Q: What does PBEsol+U+V (U and V by linear response) give for strontium copper oxychloride (space group #139) (element: Cu)?
A: The highest PBEsol+U+V on-site magnetic moment is 0.65 μ_B.

Q: What does PBEsol+U+V (U and V by linear response) give for CuNi(TeO3)2 (space group #14) (element: Cu)?
A: The highest PBEsol+U+V on-site magnetic moment is 1.71 μ_B.